| formula | space group | system | method | remark | result | experiment |
|---|---|---|---|---|---|---|
| Co1 O3 Pd1 | R3̄, #148 | Co_Pd⁰ center, simulation box of 40 atoms | HSE06 hybrid DFT | - | spin polarization near the Fermi level 31.21 %; maximum spin magnetic moment on a single atom 2.645 μB | - |
| Ag2 Al4 Cu3 Ti1 | Cm, #8 | Li_Ag center (13-fold site), 1 in every 6 substituted | DFT (PBEsol) | - | density of states N(E) averaged over approximately EF ± 0.4 eV 0.504 states/eV per atom | - |
| Cl17 P1 W6 | Imm2, #44 | Va_W⁰ center (8-fold site), simulation box of 24 atoms | optB88-vdW | - | computed occupied-unoccupied gap 0.000 eV | - |
| BaTiO3 | C2221 | - | PBE0 | - | computed largest energy gap near the Fermi level 4.431 eV; computed occupied-unoccupied gap 4.431 eV | BaTiO3 (tetragonal, P4mm): band gap = 3.3 eV |
| Ag1 Al1 Ba1 Ga1 Sn1 | C2, #5 | - | BEEF-vdW | doubtful: it includes the strain energy of another functional's geometry | mixing energy relative to BaAgAlGa₂ and BaAgAlSn₂ in the Imm2 structure -12.98 meV/atom | - |
| inverse Heusler Fe₂CoGe(110) | - | 6.0 Å thick layer | r2SCAN+rVV10 | - | density of states N(E) averaged over approximately EF ± 0.2 eV 0.781 states/eV per atom; spin polarization near the Fermi level -49.74 %; maximum spin magnetic moment on a single atom 2.979 μB | - |
| Co5 Ru1 | P3̄m1, #164 | Ir_Co center (site 4 of 5), x_Ir = 10% | r2SCAN meta-GGA | - | unit-cell edge length a 2.585 Å; lattice constant c 24.31 Å; average distance from the impurity site to the 12 nearest atoms 2.600 Å; relative variation of the volume per atom 3.405 % | - |
| Cl1 P1 Zn2 | I4̄2d, #122 | - | PBE0-1/3 | - | computed VBM–CBM gap 4.10 eV | - |
| InGa2AlO6 | R-3 | - | PBEsol+D3 | doubtful: it includes the strain energy of another functional's geometry | formation enthalpy -2.11 eV per atom | - |
| A15 Nb3Pt | Pm-3n | - | vdW-DF2 | - | density of states N(E) averaged over approximately EF ± 0.4 eV 1.139 states/eV per atom | - |
| Cs4RhO4 | I4/m | (100) surface, 17.2 Å film | r2SCAN meta-GGA | not the ground state | ionization potential (IP) 1.92 eV | - |
| Ru1 Zn3 | - | slab cut parallel to the (100) plane, roughly 7 Å in thickness, outermost Zn sites occupied by Li | r2SCAN meta-GGA | - | magnetization M 0.21 Bohr magnetons per atom | - |